First-principles data

| Crystal | Symmetry | Case | Theory | Remark | Result |
|---|---|---|---|---|---|
| InN (indium mononitride) | P63mc, No. 186 | I2 stacking fault on (0001), under 3% tensile strain along the plane's normal, counting the work against that constant stress | PBEsol on r2SCAN geometries | not checked against measurements | planar fault energy 48.3 mJ/m² |
| Os (osmium) | P63/mmc, No. 194 | I1 stacking fault on (0001), under 2% compressive biaxial strain in the plane | RPBE on r2SCAN geometries | not checked against measurements | planar fault energy 339 mJ/m² |
| intrinsic SF on (111) in random-alloy ZB Zn0.75Cd0.25Se | - | without segregation | HSE06 on r2SCAN geometries | the same calculation in r2SCAN missed its lab check | fault energy γ 8.3 mJ/m² |
| BeTe (beryllium telluride) | F-43m, No. 216 | twin lamella three spacings thick on (111), both faces together | LDA on r2SCAN geometries | not checked against measurements | planar fault energy 10.2 mJ/m² |
| NiAl (nickel monoaluminide) | Pm-3m, No. 221 | antiphase boundary on (110), with a shift of 1/2[1-11], after sliding sideways from the ideal structure | LDA on r2SCAN geometries | the same calculation in r2SCAN missed its lab check | planar fault energy 544 mJ/m² |
| BAs (boron monoarsenide) | F-43m, No. 216 | extrinsic stacking fault on (111) | r2SCAN | not checked against measurements | planar fault energy 37.0 mJ/m²; unrelaxed fault energy 46.6 mJ/m² |
| SiC (carborundum) | P63mc, No. 186 | single Shockley stacking fault (3,1) on (0001), 4H polytype, Zhdanov numbers counted towards the Si face, with 10×10²⁰ free electrons per cm³ | PBEsol on r2SCAN geometries | not checked against measurements | planar fault energy -33.4 mJ/m² |
| Pt3Ti | Pm-3m, No. 221 | superlattice extrinsic stacking fault on (111), with a shift of 1/3[-1-12] on each of two neighbouring planes | LDA on r2SCAN geometries | the same calculation in r2SCAN missed its lab check | planar fault energy -80.3 mJ/m² |
| intrinsic stacking fault (ISF) on (111) in random fcc Cu0.25Pd0.75 | - | without segregation | RPBE on r2SCAN geometries | the same calculation in r2SCAN missed its lab check | fault energy γ 99.0 mJ/m² |
| ZnTe (zinc telluride) | F-43m, No. 216 | coherent twin boundary on (111), a rotation twin, under 2% tensile biaxial strain in the plane | r2SCAN | not checked against measurements | planar fault energy 14.6 mJ/m² |
| TiC | Fm-3m | coherent twin boundary through the anions on (111) | PBEsol on r2SCAN geometries | not checked against measurements | planar fault energy 1769 mJ/m² |
| GaAs (gallium monoarsenide) | F-43m, No. 216 | intrinsic stacking fault on (111), under 3% compressive strain along the plane's normal, counting the work against that constant stress | r2SCAN | not checked against measurements | planar fault energy 73.5 mJ/m² |
| CdTe (cadmium(II) telluride) | F-43m, No. 216 | inclusion of four hexagonally stacked layers on (111), both faces together | PBEsol on r2SCAN geometries | not checked against measurements | planar fault energy 23.9 mJ/m² |
| Pb (elemental lead) | Fm-3m, No. 225 | inclusion of four hexagonally stacked layers on (111), both faces together | RPBE on r2SCAN geometries | not checked against measurements | planar fault energy 103 mJ/m² |
| Zr | P63/mmc | extrinsic stacking fault on (0001) | RPBE on r2SCAN geometries | not checked against measurements | planar fault energy 296 mJ/m² |
| BN (boron nitride) | F-43m, No. 216 | antiphase boundary on (110), after sliding sideways from the ideal structure, under 2% compressive biaxial strain in the plane | r2SCAN | not checked against measurements | planar fault energy 6537 mJ/m² |
| Pd | Fm-3m | inclusion of four hexagonally stacked layers on (111), both faces together | RPBE on r2SCAN geometries | not checked against measurements | planar fault energy 272 mJ/m² |
| W (wolfram) | Im-3m, No. 229 | coherent twin boundary on (112), under 3% compressive strain along the plane's normal, counting the work against that constant stress | PBEsol on r2SCAN geometries | not checked against measurements | planar fault energy 893 mJ/m² |
| Cu3Au | Pm-3m, No. 221 | antiphase boundary on (111), with a shift of 1/2[1-10] | RPBE on r2SCAN geometries | the same calculation in r2SCAN missed its lab check | planar fault energy 72.9 mJ/m² |
| Y (yttrium) | P63/mmc, No. 194 | extrinsic stacking fault on (0001) | RPBE on r2SCAN geometries | not checked against measurements | planar fault energy 163 mJ/m² |
| RhAl (rhodium aluminide) | Pm-3m, No. 221 | antiphase boundary on (110), with a shift of 1/2[1-11], after sliding sideways from the ideal structure, under 2% tensile biaxial strain in the plane | r2SCAN | this method missed its lab check | planar fault energy 784 mJ/m² |
| ZnS | P63mc | inversion domain boundary of the type IDB* on (11-20), after sliding sideways from the ideal structure | HSE06 on r2SCAN geometries | not checked against measurements | planar fault energy 172 mJ/m² |
| ZnO (zinc monoxide) | P63mc, No. 186 | inversion domain boundary of the type IDB* on (10-10), under 3% compressive strain along the plane's normal, counting the work against that constant stress | PBEsol on r2SCAN geometries | not checked against measurements | planar fault energy 203 mJ/m² |
| GaN | F-43m | intrinsic stacking fault on (111) | r2SCAN with an RPA correction | - | planar fault energy -64.4 mJ/m² |